Computed values

Compound, System, Theory, Quadrupole coupling eQVzz/h of ²⁷Al [MHz], Net spin on the atom (in its Voronoi cell) [electrons]
w-aluminum nitride, "Si_Al-Ti_Al, charge 0, spin 1, about C1 symmetry, nucleus: Al with 4 N at 1.84 to 1.90 Å, 3.16 Å from the atom with the most spin", PBEsol on HSE06 geometries, -3.28, 0.012
corundum (alumina), "Mo_Al center, charge 0, spin 3/2, about C3 symmetry, nucleus: Al with 6 O at 1.84 to 2.02 Å, 2.7 Å from the atom with the most spin", r2SCAN on HSE06 geometries, 3.54, 0.004